compound	system	functional	remark	quadrupole coupling C_Q of ¹⁷O [MHz]
amorphous InGaZnO4 with a low mass density of 4.75 g cm⁻³	O atom (bonded to 3 In; 3.28 Å from the defect) at an O vacancy holding one H (charge +1; as H on metal; the missing O was bonded to 3 In; nearest metals In at 2.2 Å, In at 2.2 Å, In at 3.0 Å, Zn at 3.2 Å and In at 3.7 Å)	HSE06 on r2SCAN geometries	such values missed their lab check; a learned potential made the glass; the sign means little, as η is near 1	-4.22